Simulation summary

AgPtSc(001) slab (P4/nmm), film thickness 8.7 Å by LDA (remark: doubtful: it includes the strain energy of another functional's geometry) => specific surface energy 1.74 J/m2
Ga3Al2N2P3 (Cm), (010) surface, 5.3 Å film by r²SCAN+D4 => specific surface energy 1.22 J/m2
GaRhFeRu(110) slab (F-43m), film thickness 8.4 Å by PBEsol => specific surface energy 2.34 J/m2
Al4Ni2RhIr(110) slab (P4/mmm), film thickness 8.3 Å by PBEsol => specific surface energy 1.89 J/m2
Ga3Y(0001) slab (R-3m), film thickness 9.2 Å by WC (remark: doubtful: it includes the strain energy of another functional's geometry) => specific surface energy 1.17 J/m2
1T-PdSe2(11-20) slab, film thickness 9.4 Å by r2SCAN => specific surface energy 0.68 J/m2
Rh2KP2(101) slab (I4/mmm), film thickness 7.4 Å by r2SCAN => specific surface energy 1.07 J/m2
Sn6Au3Ni2Co(100) slab (C2/m), film thickness 6.3 Å by r2SCAN => specific surface energy 1.16 J/m2
LaAlSi2 (P-3m1), (11-20) surface, 8.3 Å film by BEEF-vdW (remark: doubtful: it includes the strain energy of another functional's geometry) => specific surface energy 0.99 J/m2
CsBr3 (Pnma), (010) surface, 13.1 Å film by WC (remark: doubtful: it includes the strain energy of another functional's geometry) => specific surface energy 0.06 J/m2
TaKO3(110) slab (C2/c), film thickness 7.8 Å by HISS (remark: doubtful: it includes the strain energy of another functional's geometry) => specific surface energy 0.48 J/m2
PtFeSc2(110) slab (P4/mmm), film thickness 11.2 Å by r2SCAN => specific surface energy 1.37 J/m2
Ir2V(101) slab (I4_1/amd), film thickness 11.2 Å by vdW-DF2 (remark: doubtful: it includes the strain energy of another functional's geometry) => specific surface energy 2.41 J/m2
ZnMg2Si(010) slab (Amm2), film thickness 11.7 Å by r2SCAN => specific surface energy 0.95 J/m2
Bi2CuY(101) slab (P4/nmm), film thickness 8.1 Å by r²SCAN+SOC (remark: doubtful: it includes the strain energy of another functional's geometry) => specific surface energy 0.54 J/m2
Pt2AgTe3 (P-3m1), (0001) surface, 5.2 Å film by MACE-MPA-0 (machine-learned potential) => specific surface energy 0.17 J/m2